Simulation summary

At the DFT-r2SCAN level, Ti$_{2}$AlTlS$_{6}$ (space group Pmm2) shows a computed band gap of 1.14 eV.

According to DFT-PBEsol, MgK$_{2}$H$_{4}$ (space group I4/mmm) (+3.6% (001) biaxial strain, out-of-plane dimension fixed) has an avg. NN distance r$_{NN}$ of 2.246 Å, a shortest bond length from H to its first coordination sphere of 1.988 Å and a longest center-to-vertex distance in the H coordination polyhedron of 2.068 Å.